* Ba3CS in C2/m: r2SCAN (remark: the magnetic order is undecided) net magnetic moment 0.14 μB/atom
* Ni5Fe6SiO16 in P2/m: r2SCAN net magnetic moment 0.00 μB/atom
* Cr₄AlSiS₈ in P2₁, #4: r2SCAN+U net magnetic moment 1.07 μB/atom
* RuBiO₄ in C2/c, #15: HSEsol net magnetic moment 0.00 μB/atom
* PdCuO₂ in I4₁22, #98: r2SCAN+U net magnetic moment 0.00 μB/atom
* VAsO₄F in Pmmn, #59: r2SCAN+U+rVV10 net magnetic moment 0.00 μB/atom
* Bi2Cu2O5 in Pna21: r2SCAN+rVV10 net magnetic moment 0.00 μB/atom
* LiCuMgCrO4 in P2/m: r2SCAN+U (remark: the magnetic order is undecided) net magnetic moment 0.08 μB/atom